Calculated properties

compound; symmetry; case; method; remark; result
CuIr2La2; Immm; -; DFT (PBEsol); -; "density of states within about 0.2 eV of the Fermi level 0.619 states/eV per atom; shear modulus (Hill average) 26.71 GPa; Young's modulus (Hill average) 74.57 GPa; Poisson's ratio (Hill average) 0.396; longitudinal speed of sound in a polycrystal 3.649 km/s; transverse speed of sound in a polycrystal 1.514 km/s"
LaPdBi2; P4/nmm; (101) surface, 8.4 Å film; DFT (r2SCAN); -; work function 4.18 eV
Cd4FeOTe4; I-4; -; SCAN+rVV10; doubtful: the run may have ended in a false, metastable or unconverged electronic or spin state; calculated band gap 0.00 eV
Ag2Cu3Al8; Cmmm; (110) surface, 20.5 Å film; optB86b-vdW; doubtful: it includes the strain energy of another functional's geometry; surface energy 1.15 J/m²
MoPtTiV; F-43m; (110) surface, t_film = 4.3 Å; MS0; -; density of states within about 0.2 eV of the Fermi level 1.024 states/eV per atom
SrPtH4; Immm; (001) surface, 7.0 Å film; DFT (PBEsol); -; calculated band gap 1.95 eV
K2P3; Fmmm; neutral P_{i}, periodic cell with 30 atoms; PBE0; doubtful: the moment doesn't fit the electron count, so bands are partly filled on this k-mesh; "calculated widest gap near the Fermi level 0.514 eV; calculated gap between filled and empty levels 0.000 eV; net spin moment of the cell 0.500 μB; largest spin moment on one atom 0.068 μB"
Co3Ga4NiPt4; P-1; -; DFT (r2SCAN); -; volume 13.5 Å³ per atom
Ta5Mo2; -; (001) film, about 14 Å thick ({310} on the underlying cubic axes); DFT (PBEsol); -; work function 3.84 eV
CaC6; P63/mmc; neutral Ca interstitial, 42-atom cell; DFT (r2SCAN); doubtful: the cell, or its vacuum, may be too small for this result; density of states within about 0.4 eV of the Fermi level 0.168 states/eV per atom
CoNiP2Sr; I-4m2; (100) surface, t_film = 5.7 Å; hybrid DFT (HSE06); -; "density of states within about 0.2 eV of the Fermi level 0.159 states/eV per atom; spin polarisation near the Fermi level 55.84 %; largest spin moment on one atom 1.485 μB"
Pb4S3Se; Cmmm; neutral Se_{S} (site 2 of 2), periodic cell with 32 atoms; DFT (PBEsol); -; calculated gap between filled and empty levels 0.108 eV
CsYCdBr6; P312; (11-20) surface, 3.6 Å film; DFT (PBEsol); -; electron affinity 2.80 eV
yttrium scandate (YScO3); Pmn2_1; -; mBEEF; doubtful: it includes the strain energy of another functional's geometry; energy of mixing from Sc2O3 and Y2O3 in the Pnma structure 31.21 meV/atom
Ga3RhSn2Y3; -; (10-10) thin film, roughly 12 angstroms thick, using the ordered phase's crystallographic axes, outermost tin atoms replaced by germanium; SG4; -; work function 3.08 eV
Sr3Pd2Sn3; C2/m; (010) surface, 4.7 Å film; DFT (PBEsol); -; "mean distance to the nearest neighbour 2.851 Å; distance between the film's outermost nuclei 3.268 Å; shortest distance between two atoms 2.635 Å"